{"compound": "tetragonal CuBa₂ZnO₄", "space_group": "P4/mmm", "method": "PBEsol", "near-Fermi-level density of states (DOS, window half-width ≈ 0.4 eV) [states/eV per atom]": 0.099}
{"compound": "La2Pd5Pt7Sb2", "space_group": "Fmm2", "method": "MS1", "computed electronic band gap [eV]": 0.0}
{"compound": "monoclinic Sn₂Ni₃Sb₂", "space_group": "Cm", "method": "r²SCAN+rVV10", "average volume per atom [Å³/atom]": 18}
{"compound": "trigonal Mg₂Ge (dimagnesium germanide)", "space_group": "P31m", "system": "Pb_Mg center (4-fold site), 1-in-18 replacement", "method": "PBEsol", "near-Fermi-level density of states (DOS, window half-width ≈ 0.4 eV) [states/eV per atom]": 0.291}
{"compound": "tetragonal Ag₂BeGeS₄", "space_group": "I4̄", "system": "Se_S center, 3.12% Se doping", "method": "r²SCAN+D3(BJ)", "computed largest gap near EF [eV]": 1.983, "computed energy separation between the highest filled and lowest empty states [eV]": 1.983}
{"compound": "hexagonal Zn₃NiPt₂La₃", "space_group": "P6̄2m", "system": "neutral Ptᵢ center, supercell of 27 atoms", "method": "r²SCAN+rVV10+SOC", "near-Fermi-level density of states (DOS, window half-width ≈ 0.4 eV) [states/eV per atom]": 0.585}
{"compound": "cubic Al₂Rh₆B", "space_group": "Fm3̄m", "system": "(111)-oriented surface, slab thickness = 4.5 Å", "method": "PBEsol", "vacuum work function [eV]": 5.1}
{"compound": "NbNi2Te2Se", "space_group": "P-1", "method": "rVV10", "near-Fermi-level density of states (DOS, window half-width ≈ 0.4 eV) [states/eV per atom]": 0.646}
{"compound": "hexagonal CuAg₃", "space_group": "P6̄m2", "system": "Pt_Cu center, 1-in-9 replacement", "method": "SCAN+rVV10", "near-Fermi-level density of states (DOS, window half-width ≈ 0.4 eV) [states/eV per atom]": 0.276}
{"compound": "monoclinic In₂Ag₂Se₃Te", "space_group": "C2", "system": "Ga_In center, 1-in-8 replacement", "method": "HSE06", "computed largest gap near EF [eV]": 1.003, "computed energy separation between the highest filled and lowest empty states [eV]": 1.003}
{"compound": "hexagonal CaRbCO₃F", "space_group": "P6̄m2", "system": "(112̄0)-oriented surface, slab thickness = 7.7 Å", "method": "HSE06", "computed lowest direct bandgap [eV]": 5.222}
{"compound": "orthorhombic CdAg₂SiS₄", "space_group": "Pmn2₁", "system": "Hf_Cd center, 1-in-4 replacement", "method": "BEEF-vdW", "remark": "doubtful: it includes the strain energy of another functional's geometry", "energy of substitution [eV]": 0.7}
{"compound": "tetragonal AlZn", "space_group": "P4/mmm", "system": "Cu_Zn center, 1-in-16 replacement", "method": "HSE06", "near-Fermi-level density of states (DOS, window half-width ≈ 0.4 eV) [states/eV per atom]": 0.270}
{"compound": "monoclinic Be₂CdZn₅S₄Te₄", "space_group": "Cm", "method": "PBEsol", "average volume per atom [Å³/atom]": 23}
{"compound": "NaAgIn2Te4", "space_group": "I-42m", "method": "r2SCAN", "computed largest gap near EF [eV]": 0.655, "computed energy separation between the highest filled and lowest empty states [eV]": 0.655}
{"compound": "monoclinic Ga₂Au₅Ge₂", "space_group": "C2/m", "system": "(110)-oriented surface, slab thickness = 10.5 Å", "method": "BEEF-vdW", "remark": "doubtful: it includes the strain energy of another functional's geometry", "surface energy [J m⁻²]": 0.5}
{"compound": "Zr3PtNi2Zn3", "space_group": "P31m", "system": "neutral Zr vacancy, 27-atom cell, from the pure elements", "method": "HSE06", "remark": "doubtful: it includes the strain energy of another functional's geometry", "defect formation energy [eV]": 2.0}
{"compound": "tetragonal Hg₂Cd₂SeTe₃", "space_group": "P4̄m2", "method": "PBEsol", "enthalpy of formation [eV/atom]": -0.3}
{"compound": "Zr6RuSe2", "space_group": "P-62m", "method": "r2SCAN", "average volume per atom [Å³/atom]": 20}
{"compound": "rhombohedral Zr₃C₂", "space_group": "R3̄m", "method": "r²SCAN+SOC", "near-Fermi-level density of states (DOS, window half-width ≈ 0.2 eV) [states/eV per atom]": 0.425}
{"compound": "rhombohedral NaHS (sodium bisulfide)", "space_group": "R3m", "method": "HSE06", "cell parameter a [angstrom]": 4.466, "unit-cell parameter c [angstrom]": 9.007, "ρ [g cm⁻³]": 1.795, "mean nearest-neighbour (NN) spacing [angstrom]": 1.761, "shortest interatomic distance [angstrom]": 1.345, "experiment": "NaHS (R-3m): density 1.79 g/cm³ (298 K)"}
{"compound": "TiV2Mo", "space_group": "Fm-3m", "method": "PBEsol", "near-Fermi-level density of states (DOS, window half-width ≈ 0.2 eV) [states/eV per atom]": 1.753, "average Fermi velocity [10⁵ m/s]": 3.671}
{"compound": "orthorhombic Zn₃Fe₃NbZr₅", "space_group": "Cmm2", "method": "PBEsol", "remark": "doubtful: the cell and its end members may not have kept one structure", "energy relative to the composition-weighted average of Nb₂FeZn and Zr₂FeZn in their P4/mmm forms [meV per atom]": 8.096}
{"compound": "rhombohedral Cu₃Ag₂Pt", "space_group": "R3m", "method": "PBEsol", "K0 [GPa]": 164}
{"compound": "rhombohedral Zn₂HgMgS₄", "space_group": "R3m", "system": "(112̄0)-oriented surface, slab thickness = 5.9 Å", "method": "HSEsol", "E_vac − E_CBM [eV]": 3.5}
{"compound": "monoclinic GeBiSbTe₄", "space_group": "P2", "system": "neutral Sb_Ge center (6-fold site), supercell of 28 atoms", "method": "HSE06", "computed energy separation between the highest filled and lowest empty states [eV]": 0.000}
{"compound": "hexagonal NiCo₃", "space_group": "P6₃/mmc", "system": "neutral Hᵢ center, in the cobalt-rich limit, using a cell of 24 atoms", "method": "r2SCAN", "defect formation energy [eV]": 0.2}
{"compound": "orthorhombic ZnPd₃O₆", "space_group": "Cmmm", "system": "neutral V_Pd center (6-fold site), pure-element reservoirs, 40-atom supercell", "method": "HSE06", "remark": "doubtful: it includes the strain energy of another functional's geometry", "defect formation energy [eV]": 6.7}
{"compound": "cubic In₄Au₃", "space_group": "I4̄3d", "system": "Cu_Au center, 1-in-12 replacement", "method": "r2SCAN", "energy of substitution [eV]": 0.9}
{"compound": "hafnium indium carbide MAX phase", "space_group": "P6₃/mmc", "system": "neutral V_C center, supercell of 32 atoms", "method": "r2SCAN", "near-Fermi-level density of states (DOS, window half-width ≈ 0.4 eV) [states/eV per atom]": 0.318}
{"compound": "orthorhombic Ga₂Ta₄C", "space_group": "Pbam", "system": "(100)-oriented surface, slab thickness = 7.2 Å", "method": "GAM", "near-Fermi-level density of states (DOS, window half-width ≈ 0.2 eV) [states/eV per atom]": 0.640}
{"compound": "orthorhombic Ni₂CaO₅", "space_group": "Pmmn", "method": "PBEsol", "remark": "doubtful", "enthalpy of formation [eV/atom]": -1.2}